Calculated properties

Formula  Symmetry  Method  Remark  V/N [Å^3/atom]
monoclinic BaPtP2  P2/m, monoclinic  DFT-PBEsol  -  22.7
monoclinic RbNaI2O6  Pm, monoclinic  HSE12s  -  18.7
tetragonal Al2S2Se  I4_1md, tetragonal  DFT-PBEsol  -  24.0
full-Heusler Ba2AuSb  -  DFT-r2SCAN  -  35.3
tetragonal Ca2MgNSb  P4/mmm, tetragonal  DFT-r2SCAN  -  20.8
trigonal Pd2Fe7  P-31m, trigonal  TM  doubtful: the cells may be in different spin or electronic states, so their differences needn't come from the stated change  12.6
trigonal MgZn2S3  P-3m1, trigonal  DFT-PBEsol  -  16.4
rhombohedral CdZnSeTe  R3m, rhombohedral  vdW-DF-C09  -  29.0
rhombohedral CdGaF6  R-3, rhombohedral  DFT-r2SCAN  doubtful  13.1
orthorhombic Ti2TaGe6  C222, orthorhombic  r2SCAN+SOC  -  15.8
tetragonal Nb3Zn2  I4/mmm, tetragonal  DFT-HSE06  -  17.0
rhombohedral KNaF2  R-3m, rhombohedral  r2SCAN+D4+SOC  -  22.7